Calculated properties

1. monoclinic HfO2 (space group P2_1/c, #14), pair made of a tin substitutional on hafnium and an interstitial lithium atom, charge 0, spin 1/2, about C1 symmetry, nucleus: O with 2 Hf at 2.03 to 2.12 Å, 1 Sn at 2.18 Å and 1 Li at 2.21 Å, 2.18 Å from the atom with the most spin: r²SCAN on HSE06 geometries (remark: this charge is never the stable one; in a test radical the isotropic part was over 25% off the all-electron value) isotropic ¹⁷O hyperfine coupling a -90.1 MHz, axial ¹⁷O hyperfine coupling b (A∥ = a + 2b) -11.2 MHz